Computed values

crystal	symmetry	case	method	lowest optical phonon at the zone centre (negative if imaginary) [cm⁻¹]
AgAcPb2Se4	I4/mmm	on the lattice of NaAcPb2Se4	r2SCAN meta-GGA	-43.70